Calculated properties

Ca2O6SnTi [P4/mmm, tetragonal] | rigid-ion Morse (force field) | mean atomic volume: 12 Å³ per atom
SiSn [F-43m, cubic], (111) biaxial strain, ε = -4.5% | PET-MAD-S 1.6+D3(BJ) (machine-learned potential) | strain energy per atom: 45.26 meV atom⁻¹ | half-trace of the in-plane stress tensor (compression negative): -6.490 GPa